Computed values

formula & case & theory & remark & result \\
\hline
an O dangling bond (backed by one Si) near the interface of SiO2 on Si(001) & 3.8 Å into the amorphous SiO2 from interface 1, total charge 0, reaction: O-H + H′2 → O-H′ + HH′ & HSE06 & one path at one site in one model; this method missed its lab check & back-reaction barrier, E$_{b}$,rev 2.88 eV \\
V_O near the interfaces of a HfO$_{2}$/SiO$_{2}$ bilayer on Si(001) & 2.6 Å into the amorphous SiO2 from interface 1, the upper (001) face of Si against SiO2, total charge 0, reaction: among the atoms of Si-Si + HF, a step that breaks F-H and forms Hf-O, O-Hf, Si-H and Si-F & RPBE & one path at one site in one model; a more direct path may be much lower; not checked against measurements & back-reaction barrier, E$_{b}$,rev 4.18 eV \\
otherwise H-covered Si(001)-2×1 & reaction SiHCl(g) → SiHCl* (addition to dangling bonds; the Si atom bridges the two sites) at the two atoms of one dimer (bare Ge and bare Ge), 2.36 nm² cell & HSE06-D3(BJ)//r2SCAN+rVV10 & r2SCAN+rVV10 missed its lab check on barriers; a barrierless path may exist; other bonds change too & reverse barrier height E$_{b}$,rev 0.32 eV \\
an O vacancy near the interface of amorphous Al2O3 on amorphous InGa3Zn2O8 & 0.8 Å into the amorphous InGa3Zn2O8 from interface 2, total charge 0, reaction: the O vacancy + H2 → 2 H on its cations & r2SCAN & one path at one site in one model; not checked against measurements & back-reaction barrier, E$_{b}$,rev 1.38 eV \\
bare Si(100), with buckled dimers (p(2×2)) & etch step (*Si)2(*SiBr)SiBr → (*Si)2SiBr2 + *Si (Br moving from its neighbour; once the site has reacted with 1 Br2), 1.18 nm² cell & rev-vdW-DF2//r2SCAN+rVV10 & r2SCAN+rVV10 missed its lab check on barriers; other bonds change too; the product isn't quite the equation's & transition-state energy relative to the final state, E$_{TS}$ − E$_{FS}$ 1.12 eV \\
Rh(111) with 6.0×10¹⁴ Cl/cm² on its terrace & etch step *RhCl + *Cl → RhCl2(g) (the Rh is an adatom, and takes Cl from the terrace), simulation cell with a 0.99 nm² cross-section parallel to the surface & r2SCAN+rVV10 & not checked against measurements; another form of the site takes a further ligand with no barrier; its electronic state is in doubt; other bonds change too; r2SCAN+rVV10's magnetism here may be an artefact & reverse barrier from the adsorbed products 0.06 eV \\
a Ga dangling bond (backed by three N) near the interface of SiO2 on the polar faces of Al0.25Ga0.75N & 0.6 Å into the Al0.25Ga0.75N from interface 1, the metal face, (0001), of Al0.25Ga0.75N against SiO2, total charge 0, reaction: Ga• + HF → Ga-F + H & HSE06 & one path at one site in one model; the released atom ends up bonded, not free; an end point may not be fully relaxed; more than one step, with one saddle converged; the path dips below its end; not checked against measurements & back-reaction barrier, E$_{b}$,rev 1.04 eV \\
β-Si3N4(0001) with 6.0 NH2 and 6.0 NH per nm² & etch step (*N)2SiF2 + H2(g) → (*N)SiHF2 + *NH (H2 breaking the Si-N back bond; once the site has reacted with 1 HF; the site also has a dative bond to *NH2), 1.50 nm² cell & r2SCAN+rVV10 & this method missed its lab check on barriers; other bonds change too & transition-state energy relative to the final state, E$_{TS}$ − E$_{FS}$ 1.62 eV \\